DFT results

crystal; space group; case; functional; remark; result
wurtzite ZnO; P63mc; N on O's site next to a vacancy of Zn, charge +1, spin 1, about C1 symmetry, nucleus: Zn with 3 O at 1.92 to 1.94 Å and 1 N at 2.16 Å, 2.16 Å from the atom with the most spin; r2SCAN on HSE06 geometries; the isotropic part lacks core polarization; "⁶⁷Zn isotropic hyperfine interaction A_iso 17.7 MHz; axial component (A∥ − A_iso)/2 of the ⁶⁷Zn hyperfine tensor 3.32 MHz"
gas-phase reaction PFCl2 → PCl2 + F; -; -; r2SCAN-D4//PBE0-D3(BJ); -; reaction enthalpy for bond cleavage at 298 K 477.3 kJ mol⁻¹
a-Al2O3 (OH coverage 7.2 nm⁻²) after Ru(dmbd)(CO)3(g) → Ru(dmbd)(CO)2(ads) + CO(g); -; reaction Ru(dmbd)(CO)2* + H2 → RuH(CO)2(dmbd·H)*, 1.11 nm² cell; HSE06-D3(BJ)//r2SCAN+rVV10; "not checked against measurements; a higher saddle may lie on the way; an unconfirmed saddle; one patch of a glass that a learned potential made; the slab has a lower form"; "surface reaction barrier starting from the adsorbed state 0.95 eV; ETS − E(separated reactants) 0.83 eV"
Gd-doped wurtzite Al0.67Sc0.33N with Gd on 12.5% of cation sites; -; stress-free, one quasi-random Al26Sc16Gd6N48 cell, uniform polarization reversal through the layered hexagonal structure; PBEsol; "the same calculation in r2SCAN+rVV10 missed its lab check; real films switch at far lower fields"; "intrinsic coercive field for forward switching, from the steepest slope of the energy path 10.4 MV/cm; intrinsic coercive field from max. dE/dP along the path, backward switching 9.9 MV/cm"
isolated neutral P–Cs diatomic system; -; lowest electronic state found, relative to the separate atoms; scalar-relativistic ωB97M-V; not checked against measurements; "interaction potential at an internuclear distance of 0.6 Å 889.4 eV; interaction potential at an internuclear distance of 0.7 Å 539.8 eV; interaction potential at an internuclear distance of 0.8 Å 343.6 eV; interaction potential at an internuclear distance of 0.9 Å 231.5 eV; interaction potential at an internuclear distance of 1 Å 161.5 eV; interaction potential at an internuclear distance of 1.1 Å 112.0 eV"
reaction Ta((CH3)3CN)(N(CH3)2)* → Ta((CH3)3CN)* + N(CH3)2* on Si-terminated TaSi2(10-12); -; -; harmonic transition-state theory on r2SCAN+rVV10//rev-vdW-DF2; "the same calculation in rev-vdW-DF2 missed its lab check on barriers; the barrier may be too low, as DFT didn't follow the whole path"; "log10 of the forward rate coefficient in s⁻¹ at 200 °C -0.4; log10 of the forward rate coefficient in s⁻¹ at 300 °C 1.8; log10 of the forward rate coefficient in s⁻¹ at 400 °C 3.3; log10 of the reverse rate constant in s⁻¹ at 300 °C, per site at unit coverages 5.1"
the aqueous oxidation of the Si-Si bond of Si(SiH3)2(OH)-SiH3 (a cluster model of silicon) by H2O2; -; no further explicit waters, etchant at 1 mol/L, one-step oxidation; DLPNO-CCSD(T)/CBS//B3LYP-D4 plus ωB97M-V/SMD solvation; "this method missed its lab check; a closed shell was kept, though an open one is lower"; Gibbs energy of the transition state relative to the separated reactants (2 Si-O bonds form, Si-Si breaks, O-O breaks and H transfer, 25 °C) 125.9 kJ/mol
4H-SiC; P63mc; zinc-on-carbon substitution, 4H polytype, hexagonal (h) C site, neutral, 2 unpaired electrons, 1e20 defects/cm³; r2SCAN + T-matrix and Boltzmann transport; "this method missed its lab check; leaves out scattering by the defect's spin or reorientation"; "average phonon-defect scattering rate at 2 THz due to the mass difference only 0.29 ns⁻¹; average phonon-defect scattering rate at 3 THz due to the mass difference only 1.8 ns⁻¹; average phonon-defect scattering rate at 4 THz due to the mass difference only 7.8 ns⁻¹; average phonon-defect scattering rate at 6 THz due to the mass difference only 120 ns⁻¹; average phonon-defect scattering rate at 8 THz due to the mass difference only 120 ns⁻¹; average phonon-defect scattering rate at 12 THz due to the mass difference only 57 ns⁻¹"